Within r2SCAN+rVV10, an M-phase (P21/c) ZrO₂ (-111) film with 6 layers of metal ions and vacuum on both sides (no surface passivation, Mg incorporated on Zr sites of the second cation layer from the top, 1 per 44 Å² cell along with 1 oxygen vacancy) (remark: this method missed its lab check; includes a move of the O vacancy to the surface) is found to have an E_seg relative to the middle of the film (negative means favorable) of -0.740 eV per Mg.